First-principles data

formula	symmetry	system	method	remark	lowest optical phonon at the zone centre (negative if imaginary) [cm⁻¹]
CrC2	P6/mmm, #191	-	MACE-MPA-0 (machine-learned potential)	not the ground state	-385.2
MgZn2In2Se6	P1, #1	biaxial ε∥ = -2%, (100) plane	PBEsol	-	41.90
Lu3Ni2Au	P4/mmm	-	BEEF-vdW	-	48.09
BaAu2SnS2Se2	C2	on the lattice of BaAg2SnS2Se2	PET-OMAD-S (machine-learned potential)	-	33.60